Calculated properties

Task: estimate the LDA result for a 2D form of Tl4O3 (P2_1/m) (1-layer-thick film).
Answer: theoretical minimum direct energy gap 1.168 eV

Task: estimate the r2SCAN result for the (11-20) surface of ScCu2GaO4 (P-3m1) (7.7 Å film).
Answer: surface energy γ 1.10 J/m²

Task: estimate the HSE06@PBE result for the (100) surface of Si2CN4 (Aea2) (5.5 Å film).
Answer: theoretical minimum direct energy gap 5.054 eV

Q: What does PBE0@PBE give for Cd3HgMgTe5 (Cm)?
A: The theoretical energy gap is 1.64 eV.

Task: estimate the PBEsol result for W substituting for Mo in MoRu2Al (Fm-3m) (1 in 8).
Answer: substitution energy E_sub -0.07 eV

Task: estimate the PBE+D3(BJ) result for Al2TeSe (P-6m2).
Answer: formation enthalpy -0.44 eV atom⁻¹

Task: estimate the PBEsol result for HfMoFe4 (P6_3mc) (remark: doubtful).
Answer: volume 12.4 Å³/atom

Task: estimate the PBEsol result for zinc-blende GeC (F-43m).
Answer: compression modulus 185 GPa

Task: estimate the PBE result for NbSe2 (P6_3/mmc).
Answer: DOS within ~0.2 eV of EF 0.858 states/eV per atom

Q: What does PBEsol give for a 2D form of HfZrSe3S?
A: The mean distance to the closest neighbouring atom is 2.598 Å, the out-of-plane distance between the outermost atoms is 3.195 Å, the unit cell dimension a is 3.699 Å, the b-axis length is 6.392 Å, the average distance from S to its 3 nearest neighbors is 2.534 Å and the average distance from Se to its 3 nearest neighbors is 2.668 Å.

Q: What does PBE give for a (001)-oriented surface of MoCr2Ge6 (C222) (20.0 Å thick) (remark: doubtful)?
A: The WF is 4.41 eV.

Q: What does PBE give for a (100)-oriented surface of ordered GaAs0.2Sb0.8 (Imm2) (6.5 Å thick)?
A: The ionisation energy is 4.70 eV.

Task: estimate the PBEsol result for a (001)-oriented surface of LiInO2 (I4_1/amd) (9.5 Å thick).
Answer: ionisation energy 5.28 eV

Task: estimate the LDA result for Al4ZrTiO10 (Amm2).
Answer: hole conductivity effective mass (directional harmonic mean) 1.068 m_0

Q: What does LDA give for Pb incorporated on the Ga sublattice (Pb_Ga) (site 2 of 4) in In4Ga4SSe7 (Pm) (with 12.5% lead) (remark: doubtful)?
A: The total spin moment per cell is 0.256 μB and the maximum atom-resolved spin moment is 0.047 μB.

Task: estimate the PBEsol result for a neutral Al vacancy (site 2 of 2) in Ga3Al2N5 (R3m) (40-atom cell, from the pure elements) (remark: doubtful: two programs disagree under PBEsol).
Answer: defect formation energy 8.91 eV

Task: estimate the PBEsol result for a (001)-oriented surface of SrCrO4 (P2_1/c) (6.9 Å thick) (remark: doubtful).
Answer: surface energy γ 0.30 J/m²

Q: What does r2SCAN give for a neutral Sn vacancy (site 1 of 2) in MgZnSn2O6 (R3) (40-atom cell)?
A: The theoretical largest energy gap near the Fermi level is 1.865 eV and the theoretical E_gap (HOMO-LUMO) is 0.000 eV.

Q: What does rev-vdW-DF2 give for ordered PtS0.25Se1.75 (Pm)?
A: The DOS within ~0.4 eV of EF is 0.290 states/eV per atom.

Q: What does PBE give for a neutral O vacancy (V_O) (site 3 of 3) in Ga2TiO5 (C2/c) (cell size N_atoms = 32)?
A: The average nearest-neighbor outward relaxation at the defect site is 0.002 Å and the max. displacement of host atoms is 0.290 Å.

Q: What does PET-OMat-S (machine-learned potential) give for Mn substituting for Li (site 1 of 2) in TiNb3Li4 (R-3m) (under -1% of biaxial strain in the (111) plane, 1 in 16)?
A: The substitution energy E_sub is -1.82 eV.

Task: estimate the PBEsol result for Mo incorporated on the Ta sublattice (Mo_Ta) in ordered Ta0.2Nb0.8N (P-6m2) (1 out of 4).
Answer: DOS within ~0.4 eV of EF 0.104 states/eV per atom

Q: What does PBEsol give for Pb substituting for In (site 2 of 2) in AgIn5Se8 (P-42m) (1 in 10)?
A: The unit cell dimension a is 5.761 Å, the unit-cell edge length c is 11.81 Å, the average nearest-neighbor distance at the 4-coordinate dopant site is 2.847 Å and the change in average atomic volume is 0.500 %.

Q: What does PBEsol give for a (0001)-oriented surface of Ru3Ga (P6_3/mmc) (4.3 Å thick)?
A: The WF is 4.90 eV.

Q: What does MACE-MPA-0 (machine-learned potential) give for Na2LiTlTe3 (P4/mmm) (remark: doubtful: the cell and its end members may not have kept one structure)?
A: The formation energy referenced to the Pm-3m phases of Li3TlTe3 and Na3TlTe3 is 6.515 meV atom⁻¹.

Task: estimate the PBE result for Sb incorporated on the Mg sublattice (Sb_Mg) in KMgScN2 (P-4m2) (1 out of 8) (remark: doubtful: it includes the strain energy of another functional's geometry).
Answer: substitution energy E_sub 3.07 eV

Q: What does SevenNet-l3i5 (machine-learned potential) give for In5P4As (R3m)?
A: The formation enthalpy is -0.22 eV atom⁻¹.

Q: What does PBE give for the (101) surface of ScMo2Ga4 (I4/mmm) (8.2 Å film)?
A: The WF is 4.72 eV.

Task: estimate the PW91 result for Pt2Ge3 (Pnma).
Answer: DOS within ~0.4 eV of EF 0.260 states/eV per atom

Q: What does PBEsol give for YScGeSiO7 (P1)?
A: The compression modulus is 136 GPa.

Task: estimate the r2SCAN result for Au incorporated on the Pt sublattice (Au_Pt) in RuPtAl2 (Fm-3m) (1 out of 8).
Answer: unit cell dimension a 6.022 Å, average nearest-neighbor distance at the 8-coordinate dopant site 2.643 Å and change in average atomic volume 0.752 %

Task: estimate the optB88-vdW result for SrNi2Ge2 (I4/mmm).
Answer: DOS within ~0.2 eV of EF 0.629 states/eV per atom